Al(CH3)2 adsorbed on Al-terminated Al3Ti(110) precovered with 8.6 Br per nm², simulation cell of 1.4 nm² in the surface plane / rev-vdW-DF2 (remark: the surface itself rearranges; the layer rearranges into a lower form than its reference; the layer has a lower arrangement that the search missed; may include a further rebuilding of the surface) / intramolecular Al–C bond length of the adsorbed species 1.95 Å / intramolecular C–H bond length of the adsorbed species 1.10 Å